First-principles data

| Formula | Space group | Case | Theory | Remark | Surface energy [J m-2] | lab value |
|---|---|---|---|---|---|---|
| AlBP2 | C2/m | (100)-oriented surface, film 5.9 angstroms in thickness | PET-MAD-S 1.6 (machine-learned potential) | - | 0.69 | - |
| Ni2PdCo | C2/m | (010)-oriented surface, film 3.9 angstroms in thickness | MACE-MPA-0 (machine-learned potential) | - | 2.04 | - |
| ordered Sn0.5Ge0.5O2 | Cmmm | (010)-oriented surface, film 13.1 angstroms in thickness | DFT (LDA) | doubtful: it includes the strain energy of another functional's geometry | 1.35 | - |
| InGa4As5 | Imm2 | (100) surface, 6.2 Å film | PET-OMat-S (machine-learned potential) | - | 0.54 | - |
| hcp Cu | - | (0001)-oriented surface, film 6.2 angstroms in thickness | DFT-PBE | doubtful: it includes the strain energy of another functional's geometry | 1.32 | Cu (Fm-3m): mean surface energy = 1.725 J/m² |
| NiFeMn | Pmmm | (110)-oriented surface, film 4.0 angstroms in thickness | MACE-MPA-0 (machine-learned potential) | - | 1.84 | - |
| CSi3 | P3m1 | (11-20)-oriented surface, film 5.1 angstroms in thickness | PET-OMat-S (machine-learned potential) | - | 0.91 | - |
| ZnCdNCl | R3m | (11-20)-oriented surface, film 6.9 angstroms in thickness | DFT-PBEsol | - | 0.37 | - |